DFT results

At the DD-PBE0 on HSE06 geometries level, N on O's site next to N on O's site in monoclinic HfO2 (P21/c) (charge +1, spin 1/2, on the O site with 3 Hf at a mean 2.08 Å and the O site with 3 Hf at a mean 2.08 Å, about C1 symmetry, nucleus: Hf with 6 O at 2.06 to 2.27 Å and 1 N at 2.20 Å, 3.01 Å from the atom with the most spin) (remark: the isotropic part lacks core polarization) shows an isotropic hyperfine coupling constant of ¹⁷⁷Hf of 89.3 MHz and a ¹⁷⁷Hf anisotropic hyperfine parameter b (A∥ = a + 2b) of 5.77 MHz.